| Formula | Symmetry | Case | Method | Remark | Result |
|---|---|---|---|---|---|
| Mo-Pt-Ni compound MoPtNi2 | Pnma, orthorhombic | neutral Ni vacancy (V_Ni) (site 1 of 2), vs. pure elements, 32 atoms/cell | PET-OMat-S (machine-learned potential) | - | formation energy 1.62 eV |
| fergusonite yttrium orthoniobate | - | C dopant on an O site (C_O) (4-fold site), 1 in every 16 substituted | LDA | - | total magnetic moment per cell 2 μ_B; maximum spin magnetic moment on a single atom 0.675 μ_B |
| Rh5Zn4Si | P4/mmm | (101) surface, 11.6 Å film | r²SCAN | - | work function φ 4.11 eV |
| Ta-Nb-Pd compound TaNbPd | P4/nmm, tetragonal | (100) surface, film thickness 4.9 Å | r²SCAN+SOC | - | N(E) within ~0.2 eV of EF 1.032 states/eV per atom |
| Ti6ZnAs2 | P31m | neutral Ti-on-Zn antisite, 54-atom cell | HSE06 | - | N(E) within ~0.4 eV of EF 0.521 states/eV per atom |
| Ta6CrRu | I4/mmm | (100) surface, 4.5 Å film | r²SCAN+rVV10 | - | N(E) within ~0.2 eV of EF 1.296 states/eV per atom |
| strontium hexafluorogermanate (SrGeF6) | Fm-3m, cubic | - | HISS | - | calculated Eg^dir 9.900 eV |
| In4GeS3 | Pmmn | - | SevenNet-l3i5 (machine-learned potential) | doubtful: it relaxed to a cell whose proportions differ from the given one's by over 8% | volume per atom 27.0 Å³ per atom |
| barium cadmium antimonide (Ba2CdSb2) | Cmc21, orthorhombic | - | PBEsol | - | effective mass of electrons 0.16 m₀ |
| Ga3Al4BN8 | Cm, monoclinic | neutral Al vacancy (V_Al) (site 2 of 3), 32-atom supercell | TASK | doubtful: the moment doesn't fit the electron count, so bands are partly filled on this k-mesh | total magnetic moment per cell 1.997 μ_B; maximum spin magnetic moment on a single atom 0.509 μ_B |
| dimagnesium tricarbide (Mg2C3) | P21/c, monoclinic | Cl dopant on a C site (Cl_C) (2-fold site), 1 in every 18 substituted | HSE06 | - | calculated width of the largest electronic gap close to EF 1.167 eV; calculated HOMO-LUMO energy gap ΔEHL 1.167 eV; total magnetic moment per cell 1 μ_B; maximum spin magnetic moment on a single atom 0.172 μ_B |
| Ca-Mg-Zn compound CaMg2Zn9 | C2/m, monoclinic | - | PBEsol | doubtful: it relaxed to a cell whose proportions differ from the given one's by over 8% | K0 74 GPa |
| Sc6O3N2 | C2/m, monoclinic | - | PBEsol | - | volume per atom 12.0 Å³ per atom |
| Au-In compound AuIn8 | I4/mmm, tetragonal | (100) surface, film thickness 9.8 Å | HSE06 | - | N(E) within ~0.2 eV of EF 0.319 states/eV per atom |
| In3NAsSb | Imm2, orthorhombic | C dopant on a N site (C_N), 1 in every 5 substituted | r²SCAN | - | lattice parameter along the a axis 4.047 Å; b-axis length 4.169 Å; unit-cell parameter c 18.07 Å; ⟨dNN⟩ (dopant site, 4-fold coordination) 2.279 Å; ΔV_atom/V_atom 0.227 % |
| Sc-Zr compound Sc4Zr5 | I4/mmm, tetragonal | Mo dopant on a Zr site (Mo_Zr) (next to 4 Sc and 8 Zr), 1 in every 15 substituted | r²SCAN | - | N(E) within ~0.4 eV of EF 1.367 states/eV per atom |
| Y-Au compound YAu5 | F-43m, cubic | neutral Au vacancy (V_Au) (6-fold site), supercell size: 24 atoms, chemical potential limit: Y-rich | HSE06 | doubtful: it includes the strain energy of another functional's geometry | formation energy -0.28 eV |
| Ta-Mn-Ga compound TaMn4Ga | F-43m, cubic | neutral Ga vacancy (V_Ga), 24-atom supercell | HISS | - | N(E) within ~0.4 eV of EF 0.272 states/eV per atom; spin polarisation in the vicinity of the Fermi level -1.96 %; total magnetic moment per cell 52.9 μ_B; maximum spin magnetic moment on a single atom 3.744 μ_B |
| niobium telluride (Nb5Te4) | I4/m, tetragonal | Bi dopant on a Nb site (Bi_Nb) (12-fold site), 1 in every 15 substituted | r²SCAN | - | lattice parameter along the a axis 10.49 Å; unit-cell parameter c 3.944 Å; ⟨dNN⟩ (dopant site, 12-fold coordination) 2.962 Å; ΔV_atom/V_atom 8.845 % |
| WMo3Se5Te3 | P1 | I substituting for Te (next to 2 Mo and 1 W), 1 in 6 | HSE06+D3(BJ) | - | calculated width of the largest electronic gap close to EF 0.548 eV; calculated HOMO-LUMO energy gap ΔEHL 0.000 eV |
| Sc2AsSb | R-3m, rhombohedral | Te dopant on a Sb site (Te_Sb), 1 in every 7 substituted | LDA | doubtful: it includes the strain energy of another functional's geometry | substitution energy E_sub -0.92 eV |
| KRbAl2As2O | P-1 | - | HSE06 | - | mean K–neighbor distance (12 nearest neighbors) 3.470 Å |
| perovskite potassium trifluoronickelate | Pm-3m, cubic | In dopant on a Ni site (In_Ni), 1 in every 6 substituted | r²SCAN | doubtful: the moment doesn't fit the electron count, so bands are partly filled on this k-mesh | total magnetic moment per cell 1.233 μ_B; maximum spin magnetic moment on a single atom 1.672 μ_B |
| strontium tungsten oxide (SrW4O12) | Im-3m, cubic | neutral O vacancy (V_O), vs. pure elements, 34 atoms/cell | PBEsol | - | formation energy 5.53 eV |
| Ge6STe5 | P1 | As substituting for Te (site 4 of 5), 1 in 10 | HSE06 | - | calculated width of the largest electronic gap close to EF 0.274 eV; calculated HOMO-LUMO energy gap ΔEHL 0.000 eV |
| Sc-Pt-In compound ScPt2In | - | (110) thin film, slab thickness of about 7 Å | r²SCAN | - | work function φ 4.29 eV |
| strontium lanthanum aluminum germanide (Sr2LaAl2Ge4) | C2/m, monoclinic | - | PBEsol | - | E_f -0.56 eV per atom |
| Mg2CrFeAl2O8 | Imm2, orthorhombic | - | PBEsol | not the ground state | mean Cr–neighbor distance (4 nearest neighbors) 1.888 Å |
| tantalum palladium sulfide (Ta2PdS6) | C2/m, monoclinic | Cl dopant on a S site (Cl_S) (site 2 of 3), 1 in every 18 substituted | optB88-vdW | - | N(E) within ~0.4 eV of EF 0.169 states/eV per atom |
| barium zirconium titanium oxide (Ba3ZrTi2O9) | Amm2, orthorhombic | H dopant on an O site (H_O) (next to 1 Ti), 1 in every 18 substituted | r²SCAN+D3(BJ)-ATM | doubtful: the moment doesn't fit the electron count, so bands are partly filled on this k-mesh | total magnetic moment per cell 0.874 μ_B; maximum spin magnetic moment on a single atom 0.302 μ_B |
| Ge23Se | P1, triclinic | intermediate pair | LDA | doubtful: it includes the strain energy of another functional's geometry | pair interaction energy (negative = attractive) -0.345 eV |
| K2NiF4-type Ba2ZrO4 | - | Bi dopant on a Ba site (Bi_Ba), 1 in every 10 substituted | SevenNet-l3i5 (machine-learned potential) | - | substitution energy E_sub 4.50 eV |